Simulation summary

C₁₄H₁₄I₆Sn (Cc) by r2SCAN+rVV10 => calculated electronic band gap 0.9 eV
LiSb3O4Br2 (Amm2), +1% biaxial strain in the (100) plane by DD-RSH-CAM => calculated electronic band gap 3.0 eV
CaIn₂GeO₆ (R3̄), R3̄ ordering, 20% unlike pairs by HSE06 => calculated electronic band gap 3.3 eV
InAl₇As₇P (Cm), +3% biaxial (100) strain at constant perpendicular cell length by HSE06 => calculated electronic band gap 2.0 eV